{"formula": "TiN/AlN/TiN stack in short circuit ((0001)-oriented wurtzite film, Ti-terminated (111) electrodes)", "case": "8 cation planes thick, rock-salt TiN strained to fit the film, abrupt single-domain model, with 1/3 N removed for each outermost cation at its top interface, polarized away from the top interface, at the interface that the polarization points toward", "xc": "r2SCAN+rVV10", "remark": "not checked against measurements; the film reconstructed here", "areal density of contacts from the film's Al to the electrode's Ti [per nm²]": 36.0, "shortest length of contacts from the film's Al to the electrode's Ti [Å]": 2.89, "mean length of contacts from the film's Al to the electrode's Ti [Å]": 2.89}